Q: What does DFT-HSE06 give for Cs3PdH5 [P4/mbm, No. 127]?
A: The calculated E_gap is 3.17 eV.

Task: estimate the HSEsol result for LiAgTe [P4/nmm, No. 129].
Answer: calculated lowest direct bandgap 1.38 eV and crystal density 6.28 g/cm3